DFT results

compound & space group & method & volume per atom [A^3/atom] \\
\hline
La$_6$ZnPbC$_2$ & P4/mmm, #123 & DFT (PBEsol) & 27.1 \\